Computed values

According to rev-vdW-DF2, the reaction HCl* → Cl* + H* on Si-terminated tetragonal MoSi2(112) precovered with 3.2 CH per nm² (lateral cell area: 1.24 nm²) (remark: not checked against measurements) has a Δ_rE for separately adsorbed species of -2.11 eV. According to harmonic transition-state theory on RPBE//rev-vdW-DF2, the ring opening of adsorbed cyclo[BBB] to adsorbed BBB on Rh(211) (remark: the surface itself rearranges; the saddle has no imaginary mode on a rigid slab; the barrier may be too low, as DFT didn't follow the whole path) has a log10(k_rev/s⁻¹) at 300 °C of 2.6. At the rev-vdW-DF2//r2SCAN+rVV10 level, NO on β-Si3N4(0001) with surface coverages of 6.0 NH2/nm² and 6.0 NH/nm² (molecularly adsorbed at 0.67 per nm²) (remark: not checked against measurements) shows an adsorption energy E_ads (negative = exothermic) of -0.19 eV. According to rev-vdW-DF2, niobium(II) oxide (No. 221) (remark: has imaginary modes) has a d_min(Nb-Nb) of 2.982 angstrom, a shortest niobium-oxygen distance of 2.109 angstrom and a d_min(O-O) of 2.982 angstrom. At the optB86b-vdW level, a parallel bilayer of Bi2Se3 on InSe sliding from AbbA BcAbC to AbbA CaBcA stacking (anion positions in capital letters, lowest plane first, strained to remove the lattice mismatch) (remark: not checked against measurements) shows an in-plane lattice parameter a of 4.083 angstrom, a change in the electrostatic potential jump, upper minus lower vacuum of 19.9 mV and a reversible 2D polarisation P_⊥ (half the absolute change in perpendicular dipole moment per unit area) of 0.088 pC/m. At the DD-r2SCAN level, Au on Si's site next to Sb on Si's site in diamond cubic Si (Fd-3m) (net spin 1 μB at charge +1 and 2 μB at charge 0) (remark: the spin is unsure) shows a donor level (+/0) above E_v of 0.26 eV and a donor level (+/0) below E_c of 0.88 eV. According to transition-state theory on r2SCAN+rVV10, the reaction Si-CH3 + H2S → Si-SH + CH4 of one molecule with one Si-CH3 bond in organosilicate glass (SiCOH) with CH3/Si = 2/3 (Si27C18O45H54 model) (one representative site, d(Si–C) = 1.84 Å, attacked Si bound to 3 O + 1 C, leaving C to 3 H + 1 Si, ∠Si–C–X = 111°, 111°, 111°) (remark: not checked against measurements; the glass is a bond-switching model; may be several orders of magnitude too high; no tunnelling or back reaction) has a log₁₀ of the elementary-step rate constant in s⁻¹ once the molecule has reached the bond, at 25 °C of -26.3 and a common logarithm of the rate per bond in s⁻¹ at sorption equilibrium with 1 bar of gas at 25 °C of -33.0. At the transition-state theory on RPBE//r2SCAN+rVV10 level, the reaction Cl* + H* → HCl(g) (recombinative desorption) at two neighbouring rebonded atoms at a step's foot (Ge-Cl and Ge-H) on otherwise Cl-covered Si(001)-2×1 with rebonded SB steps (4.73 nm² cell) (remark: r2SCAN+rVV10 missed its lab check on barriers; a state with two lone dangling bonds may have a lower, spin-polarized form; the products lie above the transition state; the saddle may be that of another motion) shows a log10 of k in 1/s for the activated step at a temperature of 400 °C of 2.2, a log10 of k in 1/s for the activated step at a temperature of 600 °C of 5.0, a log10 of k in 1/s for the activated step at a temperature of 800 °C of 6.8 and a log10 of k in 1/s for the activated step at a temperature of 1000 °C of 8.0. According to DFT (LDA), baddeleyite-type TiO2 with 4 Zr for Ti in 8 formula units (one quasi-random cell, stress-free) (remark: not checked against measurements; functionals give different forms of the baddeleyite-type cell; these methods wrongly put other TiO2 phases below rutile; the baddeleyite-type cell's phonons weren't tested) has a total energy with respect to the rutile phase of -161.5 meV per formula unit. According to optB88-vdW//rev-vdW-DF2, SiH(CH3)3 on Mo(110) (remark: the same calculation in rev-vdW-DF2 missed its lab check; some starts fell apart, so it may be short-lived) has an E_ads (negative if bound) of -0.48 eV and a ΔE_form with CH4, SiH4 and H2 gases as the energy reference of 0.19 eV. At the RPBE//rev-vdW-DF2 level, the loss of one H atom from adsorbed CHNH to the Ni(111) surface, leaving HCN* and H* shows an intrinsic activation energy of the surface step, from the adsorbed reactant of 1.27 eV. According to scalar-relativistic LDA, the Hf–Pt pair (neutral atoms, isolated) (ΔE = E_pair − ΣE_atom, lowest electronic state identified) (remark: not checked against measurements; lacks spin-orbit coupling, which matters here) has a V(r = 1.1 Å) of 167.2 eV, a V(r = 1.2 Å) of 100.6 eV, a V(r = 1.3 Å) of 59.59 eV, a V(r = 1.4 Å) of 33.96 eV, a V(r = 1.5 Å) of 17.70 eV and a V(r = 1.6 Å) of 7.477 eV.